Calculated properties

When orthorhombic Pb₂Al₂O₅ (Immm) is calculated with DFT (r2SCAN), the directional harmonic mean hole mass ⟨1/m_h*⟩⁻¹ is 1.877 m₀. When monoclinic LaZr₇Si₈ (Cm) is calculated with PET-OMAD-S (machine-learned potential), the Hill-averaged shear modulus G_H is 76.22 GPa, the VRH Young's modulus is 190.4 GPa, the ν_H is 0.249, the polycrystalline longitudinal elastic wave velocity v_l is 6.307 km/s, the transverse sound velocity v_t of the polycrystalline aggregate is 3.647 km/s and the θ_D from elastic constants is 458.6 K. When cubic NiMo (Pm-3m) is calculated with EAM (force field) (remark: doubtful: the cell is unstable against strain in DFT), the Hill-averaged shear modulus G_H is 83.98 GPa, the VRH Young's modulus is 218.9 GPa, the C11 is 268.4 GPa, the C12 is 144.2 GPa, the C44 is 102.8 GPa and the ν_H is 0.303. When rhombohedral CuSiAsS (R3m) is calculated with LAK, the formation energy is -0.39 eV atom⁻¹. We ran TASK on Mg3Mn3Se2Te4 (P3m1) and found that its conduction-band effective mass is 2.45 m₀. We ran PET-MAD-S 1.6 (machine-learned potential) on rhombohedral Ba₄SrTe₅ (R-3m) and found that its volume per atom is 42.4 Å³/atom. When trigonal IrCoCu₂Al₆ (P-3m1) (P-3m1 chemical order, 0% hetero-pairs) is calculated with hybrid DFT (HSE06) (remark: doubtful: it includes the strain energy of another functional's geometry), the energy difference ΔE with respect to the P3m1 ordered configuration is -1.113 meV per atom. As measured, HfN (cubic, Fm-3m) has a formation enthalpy of -88.24 kcal/mol, or -1.913 eV/atom. We ran revTPSS on hexagonal hafnium nitride (HfN) (P6₃/mmc) (initially P63/mmc) and found that its formation energy is -1.84 eV atom⁻¹. When As4Te3 (R-3m) (-1.6% biaxial strain in the (0001) plane) is calculated with DFT (r2SCAN), the volume per atom is 26.7 Å³/atom. We ran PBEsol+SOC on Co2Ag3Al3 (P4/mmm) (at 10 GPa) and found that its magnetic moment is 0.09 Bohr magnetons per atom. We ran HISS on rhombohedral MgCoNi₃O₈ (R-3m) (under biaxial strain of +3% in the (11-20) plane, other dimensions fixed) (remark: doubtful: the cells may differ in a second way, such as a distortion that only some of them made, so their differences needn't come from the stated change) and found that its average DOS within approximately ±0.4 eV of the Fermi level is 0.321 states/eV per atom, its ΔE vs. the undeformed cell is 10.45 meV per atom and its avg. in-plane stress (+ = tension) is 7.399 GPa. When orthorhombic TaCo (Pnma) is calculated with hybrid DFT (HSE06), the formation energy is 0.03 eV atom⁻¹.